Within BEEF-vdW on rev-vdW-DF2 geometries, an ordered monolayer of the thiol C8H18S (R-SH → RS* + ½ H2, R = octyl) on clean gold (111) surface (molecular coverage 5.49 nm⁻², 2 per periodic cell) (remark: this kind of calculation missed its lab check; without the metal adatoms that real thiolates bind; such changes were mostly too negative; without the herringbone reconstruction) is found to have a WF shift vs. uncoated substrate of -1.22 eV.
Within rev-vdW-DF2, an ordered monolayer of the carboxylic acid C13H10O2 (R-COOH → RCOO* + ½ H2, R = biphenyl-4-yl) on clean molybdenum (110) surface (molecular coverage 4.77 nm⁻², 2 per periodic cell) (remark: this kind of calculation missed its lab check; such changes were mostly too negative) is found to have a WF shift vs. uncoated substrate of -1.93 eV.
An ordered monolayer of the amine C12H27N (R-NH2 → RNH2*, R = dodecyl) on bare m-HfO<sub>2</sub>(001) surface (molecular coverage 2.53 nm⁻², 2 per periodic cell) was studied in rev-vdW-DF2 (remark: this kind of calculation missed its lab check; such changes were mostly too negative; includes a rearrangement of the surface), where its surface-dipole contribution to the work function change on coating (vacuum-level step, no band bending) equals -1.62 eV.
Within r²SCAN+rVV10 on rev-vdW-DF2 geometries, an ordered monolayer of the thiol C18H38S (R-SH → RS* + H*, R = octadecyl, H* on a surface anion) on bare m-ZrO<sub>2</sub>(-111) surface (molecular coverage 2.25 nm⁻², 1 per periodic cell) (remark: this kind of calculation missed its lab check; such changes were mostly too negative) is found to have a surface-dipole contribution to the work function change on coating (vacuum-level step, no band bending) of -0.68 eV.